DFT results

Q: What does r2SCAN give for Ba2Sb2O7 in Imma, orthorhombic?
A: The bulk modulus is 139 GPa.

Q: What does r2SCAN give for NaSrCd2GeBi in P2_1/m, monoclinic?
A: The bulk modulus is 39 GPa.